First-principles data

monoclinic IGZO (InGaZnO4) [P2/m, No. 10], Se_O defect, Ga and Zn ordered in rows, charge +4, on the O site with 1 Ga at 1.94 Å and 3 In at 2.21 to 2.23 Å, atom: In with 5 O at 2.05 to 2.30 Å, 1 Se at 2.52 Å, 1 Zn at 2.97 Å and 1 Ga at 3.00 Å, 2.5 Å from the defect by HSE06 ΔSCF on r2SCAN geometries (remark: such values missed their lab check, which had only other elements) -> ΔEB(In 3d) relative to the same site in the perfect lattice 1.47 eV, In 3d XPS chemical shift vs. the mean of all indium sites in the defect-free crystal 1.44 eV